Q: What does r²SCAN+rVV10 give for lithium cadmium antimonide (LiCdSb) in #62?
A: The total magnetic moment per atom is 0.0 μB/atom.